DFT results

HfO2 in Pca21, Mg on Hf's site next to Ti on Hf's site, charge -1, spin 1/2, about C1 symmetry, nucleus: Hf with 7 O at 2.02 to 2.25 Å, 2.25 Å from the atom with the most spin by PBEsol on HSE06 geometries (remark: this charge is never the stable one; the electron may be partly the host's own) => net spin within the atom's Voronoi cell -0.008 electrons
4H-silicon carbide, pair made of a P substitutional on C and a vanadium substitutional on Si, 4H polytype, charge +1, spin 1/2, on the quasi-cubic site of C and the quasi-cubic site of Si, about Cs symmetry, nucleus: P with 3 Si at 2.17 Å and 1 V at 2.31 Å, part of the defect, 2.31 Å from the atom with the most spin by PBEsol on HSE06 geometries => net spin within the atom's Voronoi cell 0.009 electrons
HfZrO4 in Pc, Al on Hf's site next to Y on Hf's site, polar orthorhombic phase, Hf and Zr in alternate (001) planes, charge -1, spin 1/2, about C1 symmetry, nucleus: Y with 7 O at 2.14 to 2.56 Å, part of the defect, 2.56 Å from the atom with the most spin by HSE (remark: this charge is never the stable one) => net spin within the atom's Voronoi cell 0.001 electrons, integrated p spin density inside the atomic PAW sphere 0.002 electrons, d contribution to the site's PAW-sphere spin magnetisation -0.001 electrons, f-orbital spin population in the atom's PAW sphere 0.001 electrons
wurtzite GaN in P63mc, Ca on Ga's site next to Mn on Ga's site, charge -1, spin 2, about Cs symmetry, nucleus: Ga with 4 N at 1.91 to 1.97 Å, 3.22 Å from the atom with the most spin, mean of 2 alike by PBEsol on HSE06 geometries => net spin within the atom's Voronoi cell 0.019 electrons
hexagonal lanthanum(III) oxide, Al–N defect pair (Al_{La}–N_{O}), charge 0, spin 1/2, on the O site with 6 La at a mean 2.73 Å, about Cs symmetry, nucleus: La with 6 O at 2.38 to 2.75 Å and 1 N at 2.70 Å, 2.7 Å from the atom with the most spin, mean of 2 alike by HSE (remark: this charge is never the stable one) => net spin within the atom's Voronoi cell -0.002 electrons, d contribution to the site's PAW-sphere spin magnetisation -0.003 electrons
Si (silicon), Te–O defect pair (Te_{Si}–O_{i}), charge +1, spin 1/2, about Cs symmetry, nucleus: Si with 3 Si at 2.33 to 2.34 Å and 1 Te at 2.58 Å, 4.44 Å from the atom with the most spin by r²SCAN on HSE06 geometries (remark: probably depends on the cell's size) => net spin within the atom's Voronoi cell 0.068 electrons
rutile SnO2 in P42/mnm, Sb on Sn's site next to a vacancy of Sn, charge -2, spin 1/2, about C1 symmetry, nucleus: Sn with 6 O at 1.94 to 2.10 Å, 4.73 Å from the atom with the most spin by PBEsol on HSE06 geometries (remark: not fully relaxed) => net spin within the atom's Voronoi cell 0.000 electrons
HfSiO4 (hafnium orthosilicate) in I41/amd, vanadium substitutional on Hf, charge -1, spin 1, about Cs symmetry, nucleus: O with 1 Si at 1.62 Å, 1 Hf at 2.10 Å and 1 V at 2.28 Å, 2.28 Å from the atom with the most spin by r²SCAN on HSE06 geometries => net spin within the atom's Voronoi cell -0.008 electrons
InP (indium(III) phosphide), C–Cd defect pair (C_{P}–Cd_{In}), charge -1, spin 1/2, about C3v symmetry, nucleus: P with 4 In at 2.55 to 2.61 Å, 3.93 Å from the atom with the most spin, mean of 3 alike by PBEsol on HSE06 geometries => net spin within the atom's Voronoi cell 0.048 electrons
GaP (gallium(III) phosphide), Ga on the P site, charge +1, spin 3/2, about Td symmetry, nucleus: P with 4 Ga at 2.34 to 2.37 Å, 3.88 Å from the atom with the most spin, mean of 12 alike by PBEsol on HSE06 geometries (remark: the ground state is unsure) => net spin within the atom's Voronoi cell 0.062 electrons
β-gallia, Au substitutional on Ga, charge +1, spin 1/2, on the Ga site with 6 O at a mean 2.00 Å, about C1 symmetry, nucleus: Au with 6 O at 1.99 to 2.25 Å, part of the defect and with the most spin by r²SCAN on HSE06 geometries => net spin within the atom's Voronoi cell 0.389 electrons
monoclinic zirconium oxide, F–N defect pair (F_{O}–N_{O}), charge -1, spin 1/2, on the O site with 4 Zr at a mean 2.21 Å and the O site with 3 Zr at a mean 2.09 Å, about C1 symmetry, nucleus: Zr with 6 O at 2.10 to 2.30 Å and 1 F at 2.18 Å, with the most spin by DD-PBE0 on HSE06 geometries => net spin within the atom's Voronoi cell 0.309 electrons
AlN (aluminum nitride), B–vacancy defect pair (B_{Al}–Va_{Al}), charge -1, spin 1, about C1 symmetry, nucleus: Al with 4 N at 1.87 to 1.95 Å, 1.95 Å from the atom with the most spin by r²SCAN on HSE06 geometries => net spin within the atom's Voronoi cell 0.000 electrons
α-quartz silicon dioxide, Mg–K defect pair (Mg_{Si}–K_{i}), charge 0, spin 1/2, about C1 symmetry, nucleus: Si with 4 O at 1.60 to 1.63 Å, 1.63 Å from the atom with the most spin by HSE (remark: HSE06, which gave the structure, may spread the hole too far) => net spin within the atom's Voronoi cell -0.003 electrons, site-projected net spin of s character (PAW sphere) -0.003 electrons, integrated p spin density inside the atomic PAW sphere -0.006 electrons, d contribution to the site's PAW-sphere spin magnetisation 0.002 electrons